Calculated properties

near-interfacial nitrogen vacancy in the SiO₂/GaN(1-100) system, 0.6 Å into the GaN from interface 2, at a site bonded to 3 Ga + 1 Si / r²SCAN (remark: one site in one model; the defect moves or rebonds away from this site; includes a wider rearrangement of the stack; not converged with the cell's size; the same calculation in HSE06 missed its lab check) / effective correlation energy U_eff at charge state +2: -0.46 eV / effective correlation energy U_eff at charge state +1: 2.03 eV
gaseous V(OiPr)2, name: diisopropoxovanadium / ωB97M-V without VV10//ωB97X-D3(BJ) / μ: 0.14 D
the reaction N2* → 2 N* on Si-terminated TaSi2(10-12) / harmonic transition-state theory on optB88-vdW//rev-vdW-DF2 (remark: the same calculation in rev-vdW-DF2 missed its lab check on barriers; the surface itself rearranges) / base-10 logarithm of the per-site reverse rate constant in s⁻¹ at 300 °C and unit coverages: -17.1
zinc-blende GaAs in F-43m, No. 216, As vacancy (V_As), charge +2, spin 1/2, about C3v symmetry, nucleus: As with 4 Ga at 2.45 to 2.46 Å, 6.02 Å from the atom with the most spin, mean of 3 alike / PBEsol on HSE06 geometries (remark: this charge is never the stable one; rough, as it's sensitive to the k-mesh) / ⁷⁵As nuclear quadrupole coupling constant: 14.6 MHz
(302)/[010] symmetric tilt GB of rutile TiO₂ / PBEsol (remark: not checked against measurements; may depend on the cell's size; a lower structure may exist; the boundary is a wide layer) / GB energy: 1.064 J/m^2
amorphous In-Ga oxide (In:Ga = 3:1), In atom (bonded to 5 O; to 6 O without the defect; 3.58 Å from the defect) at an O vacancy (charge 0; the missing O was bonded to 4 In; nearest metals In at 1.9 Å, In at 2.1 Å, In at 2.3 Å, In at 3.0 Å and Ga at 3.2 Å) / r²SCAN (remark: not checked against measurements; a learned potential made the glass; it may ionize in a larger cell; with the core hole its sign may differ) / initial-state In 1s core-level binding energy shift relative to the In average in the defect-free film: 0.24 eV / initial-state chemical shift of the In 1s XPS binding energy from the same atom's defect-free value: 0.12 eV
surface reaction Al(C₂H₅)F_ads → Al(C₂H₅)_ads + F_ads on RhAl(110), Al/Rh termination / optB88-vdW//rev-vdW-DF2 (remark: this method puts whole depositions too far uphill) / reaction energy for separately adsorbed reactants and products: 0.72 eV
bixbyite In₂O₃, Ge–F defect pair (Ge_In–Fᵢ), in its lowest form at each charge / DD-r2SCAN (remark: not checked against measurements) / lowest principal elastic dipole moment at charge 0 (positive sign: defect expands the lattice): -10.5 eV / intermediate eigenvalue of the elastic dipole tensor in charge state 0 (positive for lattice expansion): -5.0 eV / P1 in the 0 charge state (elastic dipole principal values ordered P1 ≥ P2 ≥ P3, positive for dilatation of the crystal): -0.9 eV
OH-terminated amorphous SiO₂ (4.1 OH nm⁻²), reaction Ru(tmm)(CO)3 → Ru(tmm)(CO)2* + CO (Ru(tmm)(CO)3 = tricarbonyl(trimethylenemethane)ruthenium) at a full inhibitor layer of butanoic acid (bound by nPrCOOH + OH* → C4H7O2* + H2O; 3.4 per nm²), 1.45 nm² cell, gas at 10 Pa / transition-state theory on HSE06-D3(BJ)//r2SCAN+rVV10 (remark: not checked against measurements; an unconfirmed saddle; one patch of a glass that a learned potential made; the separated products may be too high; the slab has a lower form; with estimated vibrations) / log10 of the site-normalized net reaction rate in s⁻¹ at 150 °C, with competing channels neglected: -19.1 / log10 of the site-normalized net reaction rate in s⁻¹ at 250 °C, with competing channels neglected: -15.7 / log10 of the site-normalized net reaction rate in s⁻¹ at 350 °C, with competing channels neglected: -13.4
CaF₂ (111) surface, reaction Ca* + 2 F* + 2 CH4(g) → Ca vacancy + Ca(CH3)2(g) + 2 HF(g) at a top Ca atom (originally bonded to 7 F), 1.52 nm² cell / RPBE//r2SCAN+rVV10 (remark: r2SCAN+rVV10 missed its lab check on which materials etch) / ΔE_rxn per atom removed (overall reaction): 10.13 eV
Cd₂Lu in P6/mmm, No. 191 / RPBE (remark: not checked against measurements; the lattice has imaginary phonons at 295 K in one or more functionals) / Fermi surface area (both spin channels included): 28.3 Å⁻² / mean Fermi velocity vF: 7.58 ×10⁵ m/s / Fermi-level DOS per atom: 0.623 states/(eV atom)
O vacancy near the interface of SiO₂ on polar 4H-SiC surfaces, 2.6 Å into the amorphous SiO2 from interface 1, the Si face, (0001), of 4H-SiC against SiO2, at a site bonded to 2 Si / HSE06 (remark: one site in one model; a metastable level; the carrier is trapped on other atoms nearby; this method missed its lab check; includes rebonding) / fixed-geometry +1 → 0 level above the valence-band edge of 4H-SiC: 2.14 eV / relaxation energy after the vertical transition from charge +1 to 0: 2.00 eV / mass-weighted displacement ΔQ between charge states +1 and 0: 4.5 amu^½ Å
short-circuited Pt(111)/wurtzite GaN(0001)/Pt(111) capacitor, 8 cation planes thick, fcc Pt strained to fit the film, abrupt single-domain model, at the interface that the polarization points toward / r2SCAN+rVV10 (remark: not checked against measurements) / distance between the film's outermost cation plane and the first electrode plane: 2.33 Å / buckling of the first electrode layer: 0.10 Å / areal charge density σ of the nearer electrode half from Bader analysis: -3.52 e/nm² / mean Bader charge q_Bader of the film's outermost N: -1.56 e / maximum vertical offset Δz of the film's N from its outermost cations (positive toward the electrode): -0.67 Å
bare, unpassivated (110) InP, surface In atom (bonded to 3 P, and to N of the adsorbate; 0.1 Å below the adsorbate-free surface's top heavy atom; one of 2 alike) beside the adsorbed product of the step Hf(NMe2)4 → Hf(NMe2)3* + NMe2*, coverage 0.68 per nm² / HSE06 ΔSCF on r2SCAN+rVV10 geometries (remark: its lab check passed, but had no case like this; the product may have lower forms) / In 3d5/2 chemical shift referenced to the substrate's own In 3d5/2 line: -0.26 eV
H_i near the Al₂O₃/Al₀.₂₅Ga₀.₇₅N(0001) interface, 3.8 Å into the amorphous Al2O3 from interface 1, the Ga face, (0001), of Al0.25Ga0.75N against Al2O3, bonded to 1 O at charge +1, bonded to 2 Al at charge -1 / TASK (remark: one site in one model; its depth differs with its charge; the same calculation in HSE06 missed its lab check) / effective correlation energy U_eff at charge state 0: -3.57 eV
reduced-density amorphous InGaZnO₄ (ρ = 5.53 g cm⁻³), Ga atom (bonded to 4 O at 1.83 to 1.85 Å), defect-free, quenched sample 3 / LAK on r2SCAN geometries (remark: such values missed their lab check; a learned potential made the glass) / nuclear quadrupole coupling constant C_Q of ⁷¹Ga: -7.3 MHz
N on O's site in amorphous In-Ga-Zn oxide (In:Ga:Zn = 5:1:6), at an O site originally bonded to In at 1.99 Å, In at 2.19 Å, In at 2.20 Å, In at 2.24 Å / DD-PBE0 (remark: a learned potential made the glass; not checked against measurements, and a related check on crystals missed; a single hole may be bound too weakly; one site in one model) / (0/+) defect level below the bottom of the conduction band: 0.87 eV / (−/0) defect level below the bottom of the conduction band: 1.76 eV / (0/+) defect level above the top of the valence band: 1.95 eV / (−/0) defect level above the top of the valence band: 1.06 eV
OH-terminated amorphous HfO₂ (6.7 OH nm⁻²), reaction O-H* + HfCl4 → O-HfCl3* + HCl at a full inhibitor layer of aniline (bound by aniline + OH* → C6H6N* + H2O; 4.2 per nm²), less one molecule per cell,, 1.19 nm² cell, gas at 10 Pa / transition-state theory on r2SCAN+rVV10 (remark: not checked against measurements; from a constrained structure, not a true saddle; one patch of a glass that a learned potential made; the top may be a constrained point on the way into the layer; with estimated vibrations) / Arrhenius parameter Ea for the rate constant from the adsorbed state at 250 °C: 0.39 eV / log10(ν / s⁻¹) of the reaction out of the adsorbed state at 250 °C: 13.5 / log10(k/s⁻¹) from the adsorbed state at 250 °C: 9.7 / decadic logarithm of the reaction probability per incident molecule at 250 °C: -2.2
one Ir atom on free-standing monolayer 1H-MoS2 with two neighbouring S vacancies in the upper face / RPBE on r2SCAN+rVV10 geometries (remark: the same calculation in r2SCAN+rVV10 missed its lab check) / E_ads at the most favorable site, referenced to the isolated atom, positive for binding: 4.71 eV / ΔE_min (ref. adatom on pristine sheet): -2.27 eV
wz-Al₀.₆₇Sc₀.₃₃N:Zn,Ti with 4.17% Zn and 4.17% Ti as percentages of all cation sites, stress-free, one quasi-random Al28Sc16Ti2Zn2N48 cell / r2SCAN+rVV10 / mean Z*⊥(Zn), perpendicular to c: 1.78 e / mean Born effective charge of zinc parallel to the c axis: 1.95 e / mean Z*⊥(N), perpendicular to c: -2.78 e / mean Born effective charge of nitrogen parallel to the c axis: -2.98 e
O interstitial in 2:1:1 (In:Ga:Zn) amorphous In-Ga-Zn oxide, at a site where it rests at charge 0 as a peroxide ion, with O bonded to In at 2.25 Å, In at 2.34 Å, and O bonded to In at 2.23 Å, In at 2.29 Å, In at 2.30 Å / DD-PBE0 (remark: a learned potential made the glass; not checked against measurements, and a related check on crystals missed; a single hole may be bound too weakly; one site in one model; a lower form of another sort isn't counted) / effective correlation energy U: -0.81 eV
wz-GaN with a cation-site In concentration of 33.3%, (0001) film at -2% biaxial strain, one quasi-random Ga32In16N48 cell / PBEsol (remark: not checked against measurements) / a: 3.233 Å / unit-cell parameter c: 5.424 Å
4H-SiC in P6₃mc, No. 186, P–C defect pair (P_Si–Cᵢ), 4H polytype, charge +1, Cs symmetry, atom: the defect's P, with 4 C as neighbours / r²SCAN (remark: the ground state's spin is unsure) / Einstein wavenumber ν̃_E in the stiffest direction with the remaining atoms held fixed: 608 cm⁻¹ / ν̃_E (intermediate-stiffness axis, all other atoms fixed): 530 cm⁻¹ / ν̃_E (softest axis, all other atoms fixed): 488 cm⁻¹
Cl-terminated Si₀.₅Ge₀.₅(100)-(2×1) surface with one Cl per dimer atom, etch step (*Ge)(*Si)SiCl2 + Cl(g) → (*Si)SiCl3 + *Ge• (Cl• breaking the Si-Ge back bond, from the Si side; once the site has reacted with 1 Cl2), 1.22 nm² cell / HSE06-D3(BJ)//r2SCAN+rVV10 with a ωB97M-V cluster correction (remark: not checked against measurements; includes the strain of a crowded layer; its electronic state is in doubt; one random arrangement of the alloy; without the halogen atom's spin-orbit coupling) / energy of reaction, separated reactants to product: -2.40 eV